Q: What does r²SCAN give for Sr<sub>Zr</sub>–Al<sub>Zr</sub> in monoclinic ZrO<sub>2</sub> (P2<sub>1</sub>/c) (charge -3) (remark: such values missed their lab check, which had only other elements)?
A: The initial-state Zr 3d core-level shift ΔE<sub>B</sub> with respect to the perfect crystal for the atom at 2.9 Å from the defect centre is -0.93 eV and the initial-state Zr 3d core-level shift ΔE<sub>B</sub> with respect to the perfect crystal for the atom at 3.0 Å from the defect centre is -0.54 eV.